1. tetragonal AgAl₃As₂Se₂ [P4̄m2]: r²SCAN calculated band gap 1.65 eV
2. K2PtCl6-type Cl₆Rb₂Ti: HSE06 calculated band gap 3.52 eV
3. beta-SiZr, (010) biaxial strain, ε∥ = +3%, ε⊥ = 0: HSE06 calculated band gap 0.00 eV [measured: unstrained SiZr (B27, Pnma): band gap = 0 eV (metallic, no gap)]
4. cubic Ga₄N₃P [P4̄3m], lattice parameters set to Al₄N₃P values: HSE06 calculated band gap 0.78 eV
5. cubic NbRu₂Ti [Fm3̄m]: optB88-vdW calculated band gap 0.00 eV
6. tetragonal Mn₃Pb [P4mm], lattice parameters set to Mn₃Sn values: PBEsol calculated band gap 0.00 eV
7. hexagonal CuNiSiSr [P6₃mc]: HSE06 calculated band gap 0.00 eV
8. tetragonal AgPtW [P4/nmm], (001) in-plane biaxial strain of +1.2%: HSEsol calculated band gap 0.00 eV
9. hexagonal CMgN₂ [P6₃/mmc], at 4.5 gigapascals: HSE06 calculated band gap 4.87 eV
10. orthorhombic CsH₂Pt [Cmcm], lattice parameters set to FrPtH₂ values: HSE06 calculated band gap 0.00 eV
11. orthorhombic NO₂SrV [Ima2], lattice parameters set to SrNbNO₂ values: HSE06 calculated band gap 2.80 eV
12. tetragonal CSi₇ [P4̄m2], at 15 gigapascals: rMS-RPBEl calculated band gap 0.00 eV
13. monoclinic AlCoSi [P2₁/m], at 6 gigapascals: LDA calculated band gap 0.00 eV
14. triclinic In₂S₅Sn [P1], lattice parameters set to In₂SnSe₅ values: HSE06 calculated band gap 2.41 eV
15. trigonal As₃Ga₄In₂P₃ [P3m1]: HSE03 calculated band gap 0.79 eV
16. monoclinic CSi₃ [C2/m], (001) in-plane biaxial strain of -1.5%: GFN1-xTB (tight binding) calculated band gap 0.00 eV